First-principles data

[r2SCAN] La-Ir-Al compound LaIrAl2 in R-3m: Al quadrupolar coupling magnitude = 10.8 MHz, highest-frequency Al NQR line = 3.25 MHz
[r²SCAN+rVV10] Pd-Au-Bi compound PdAu2Bi4 in C2/m: Pd 4d partial density of states at the Fermi level per eV per Pd atom = 0.29, Au 5d partial density of states at the Fermi level per eV per Au atom = 0.12, Bi 6s partial density of states at the Fermi level per eV per Bi atom = 0.040, Bi 6p partial density of states at the Fermi level per eV per Bi atom = 0.64
[r²SCAN+rVV10] TlBaVSe4 (thallium barium vanadium selenide) in P2_1/m: minimum V–Se interatomic distance = 2.25 Å, minimum Ba–Se interatomic distance = 3.25 Å, minimum Tl–Se interatomic distance = 3.31 Å
[HSE06] NiPt2O6As in C2/c: theoretical band-gap energy = 0.4 eV
[r²SCAN+rVV10] Ca3Ag2Zn2Sb4 (calcium silver zinc antimonide) in P-3m1: 5p orbital population per Sb atom (occupied states) = 4.7, centre of gravity of the occupied Sb 5p states with respect to the Fermi energy = -2.91 eV
[r2SCAN] TiAmO3Cl in C2/m: μ_0M_s = 0.74 T
[r²SCAN+U] Na2HgNiF7 in Imma: electron DOS effective mass = 7.3 m₀, effective density of states in the conduction band at 300 K = 4.9e+20 per cm³, splitting between the lowest CB and the next like-spin CB = 0.06 eV, effective mass of holes = 2.8 m₀, m_h* (DOS) = 8.8 m₀, hole effective density of states (Nv) at 300 K = 6.5e+20 per cm³
[r2SCAN] La-Pd-Ga compound LaPdGa3 in I4mm: EFG tensor eigenvalue V_zz for La = 6.85 ×10²¹ V/m², EFG asymmetry (La) = 0.00, La quadrupolar coupling magnitude = 34.1 MHz, highest-frequency La NQR line = 7.31 MHz, EFG tensor eigenvalue V_zz for Pd = -0.98 ×10²¹ V/m², EFG asymmetry (Pd) = 0.00
[r2SCAN] TlBe2PuF8 (thallium beryllium plutonium fluoride) in R-3: absolute value of the spin moment μ_S at the Pu site (SOC included) = 4.29 μB, total spin magnetization with SOC = 4.88 μB per formula unit
[r2SCAN] Ag2ScNpO6 (silver scandium neptunium oxide) in P2_1/c: EFG tensor eigenvalue V_zz for Ag = -4.19 ×10²¹ V/m², EFG asymmetry (Ag) = 0.78, EFG tensor eigenvalue V_zz for Sc = 0.40 ×10²¹ V/m², EFG asymmetry (Sc) = 0.60, Sc quadrupolar coupling magnitude = 2.13 MHz, highest-frequency Sc NQR line = 0.439 MHz
[r2SCAN] Eu2AmTaO6 (europium americium tantalum oxide) in P2_1/c: 5d orbital population per Eu atom (occupied states) = 0.9, europium 5d band centre (filled states only, valence band top at zero) = -5.27 eV, 4f orbital population per Eu atom (occupied states) = 6.8, europium 4f band centre (filled states only, valence band top at zero) = -0.29 eV, 6d orbital population per Am atom (occupied states) = 1.1, americium 6d band centre (filled states only, valence band top at zero) = -5.50 eV
[r²SCAN+U] MnAsO2 in P-1: 2p orbital population per O atom (occupied states) = 5.0, centre of gravity of the occupied O 2p states with respect to the Fermi energy = -5.18 eV